Calculations on a neutral Mn-on-S antisite in MnS2O6F2 (space group P-3) (33-atom cell) with r²SCAN yield a total spin moment ms of the cell of 16 Bohr magnetons and a largest local spin magnetic moment μ_spin of 4.039 Bohr magnetons.
Calculations on Mn substituting for Pb in α-PbO (space group P4/nmm) (1 in 16) with optB86b-vdW yield a total spin moment ms of the cell of 3.029 Bohr magnetons and a largest local spin magnetic moment μ_spin of 2.983 Bohr magnetons.
With rSCAN, we obtain for a Ca-on-In substitution (Ca_{In}) in wolframite-type InO₄V (space group P2/c) (on 1 of 4 sublattice sites) a total spin moment ms of the cell of 1 Bohr magnetons and a largest local spin magnetic moment μ_spin of 0.234 Bohr magnetons.
With mTASK, we obtain for a C-on-N substitution (C_{N}) in Al₂InNP₂ (space group I-4m2) (on 1 of 5 sublattice sites) a total spin moment ms of the cell of 1 Bohr magnetons and a largest local spin magnetic moment μ_spin of 0.414 Bohr magnetons.
Calculations on a neutral missing Y atom (Va_{Y}) (6-fold site) in O₇VY₃ (space group C222₁) (44 atoms per supercell) with r2SCAN+rVV10 yield a total spin moment ms of the cell of 3 Bohr magnetons and a largest local spin magnetic moment μ_spin of 0.679 Bohr magnetons.
With LDA, we obtain for a neutral Nb-on-Cr antisite in a sheet of NbCr2Se6 (27-atom cell) (remark: doubtful) a total spin moment ms of the cell of 11.37 Bohr magnetons.
With r2SCAN+rVV10, we obtain for a Lu-on-vanadium substitution (Lu_{V}) in m-LaO₄V (on 1 of 4 sublattice sites) a total spin moment ms of the cell of 2 Bohr magnetons and a largest local spin magnetic moment μ_spin of 0.891 Bohr magnetons.
Calculations on an Ag-on-Zn substitution (Ag_{Zn}) in ordered Hg₀.₈Zn₀.₂Se (space group I-4m2) (on 1 of 5 sublattice sites) with r2SCAN+D4 (remark: doubtful) yield a total spin moment ms of the cell of 0.001 Bohr magnetons and a largest local spin magnetic moment μ_spin of 0.000 Bohr magnetons.
Calculations on a neutral missing As atom (v_{As}) in Al₄AsPSb₂ (space group I-4) (40 atoms per supercell) with r²SCAN yield a total spin moment ms of the cell of 1 Bohr magnetons and a largest local spin magnetic moment μ_spin of 0.060 Bohr magnetons.
With r2SCAN+rVV10, we obtain for Ta substituting for Bi in rhombohedral Bi2Se3 (space group R-3m) (1 in 14) (remark: doubtful: the moment doesn't fit the electron count, so bands are partly filled on this k-mesh) a total spin moment ms of the cell of 1.5 Bohr magnetons and a largest local spin magnetic moment μ_spin of 0.782 Bohr magnetons.
Calculations on a Ti-on-Al substitution (Ti_{Al}) in Al₂P₄Sr₃ (space group C2/c) (with 25% titanium) with TPSS yield a total spin moment ms of the cell of 1 Bohr magnetons and a largest local spin magnetic moment μ_spin of 0.576 Bohr magnetons.
Calculations on a S-on-Br substitution (S_{Br}) in a sheet of Br₃Rh (on 1 of 24 sublattice sites) with r²SCAN yield a total spin moment ms of the cell of 1 Bohr magnetons and a largest local spin magnetic moment μ_spin of 0.435 Bohr magnetons.
Calculations on Se substituting for As in K4Na2AsBi (space group P-6m2) (1 in 4) with HSEsol (remark: doubtful) yield a total spin moment ms of the cell of 1 Bohr magnetons.
Calculations on a neutral Zn vacancy (next to 3 Se and 1 Te) in Zn4Se3Te (space group Amm2) (32-atom cell) with PBEsol (remark: doubtful: the moment doesn't fit the electron count, so bands are partly filled on this k-mesh) yield a total spin moment ms of the cell of 0.666 Bohr magnetons and a largest local spin magnetic moment μ_spin of 0.128 Bohr magnetons.
Calculations on a Zn-on-Ge substitution (Zn_{Ge}) (6-fold site) in titanite-type CaGe₂O₅ (space group C2/c) (on 1 of 8 sublattice sites) with PBEsol yield a total spin moment ms of the cell of 2 Bohr magnetons and a largest local spin magnetic moment μ_spin of 0.384 Bohr magnetons.
Calculations on a Ni-on-Zn substitution (Ni_{Zn}) in zinc-blende SeZn (space group F-43m) (with 12.5% nickel) with r²SCAN yield a total spin moment ms of the cell of 2 Bohr magnetons and a largest local spin magnetic moment μ_spin of 1.315 Bohr magnetons.
With r²SCAN, we obtain for a Ru-on-Se substitution (Ru_{Se}) (site 1 of 2) in ε-InSe (space group P-6m2) (on 1 of 16 sublattice sites) a total spin moment ms of the cell of 2 Bohr magnetons and a largest local spin magnetic moment μ_spin of 1.780 Bohr magnetons.
With r2SCAN+rVV10, we obtain for a Si-on-As substitution (Si_{As}) in Al₂As₂Cs₂O₉ (space group P-1) (on 1 of 4 sublattice sites) a total spin moment ms of the cell of 1 Bohr magnetons and a largest local spin magnetic moment μ_spin of 0.665 Bohr magnetons.
With r²SCAN, we obtain for As substituting for S (site 5 of 5) in MgZn5S5Te (space group P3m1) (1 in 15) (remark: doubtful) a total spin moment ms of the cell of 0.500 Bohr magnetons and a largest local spin magnetic moment μ_spin of 0.064 Bohr magnetons.
Calculations on a Bi-on-Te substitution (Bi_{Te}) (next to 1 Cd and 3 Zn) in Cd₃S₃Te₄Zn₄ (space group R3m) (on 1 of 12 sublattice sites) with PBEsol (remark: doubtful: it relaxed to a cell whose proportions differ from the given one's by over 8%) yield a total spin moment ms of the cell of 0.241 Bohr magnetons and a largest local spin magnetic moment μ_spin of 0.043 Bohr magnetons.
With TASK, we obtain for a Te-on-Cl substitution (Te_{Cl}) in Cl₆Cs₂RhTl (space group Fm-3m) (on 1 of 24 sublattice sites) a total spin moment ms of the cell of 1 Bohr magnetons and a largest local spin magnetic moment μ_spin of 0.453 Bohr magnetons.
Calculations on a S-on-O substitution (S_{O}) (site 3 of 4) in H₂Na₂Ni₃O₁₀P₂ (space group P-1) (on 1 of 20 sublattice sites) with GAM yield a total spin moment ms of the cell of 12 Bohr magnetons and a largest local spin magnetic moment μ_spin of 1.572 Bohr magnetons.
Calculations on an Ag-on-Zn substitution (Ag_{Zn}) in CdMg₂O₄Zn (space group P-4m2) (on 1 of 8 sublattice sites) with LDA yield a total spin moment ms of the cell of 1.002 Bohr magnetons and a largest local spin magnetic moment μ_spin of 0.325 Bohr magnetons.
With r²SCAN, we obtain for Cl substituting for O (6-fold site) in Ca4O3F2 (space group C2/m) (1 in 9) (remark: doubtful: two programs disagree under PBEsol) a total spin moment ms of the cell of 1 Bohr magnetons.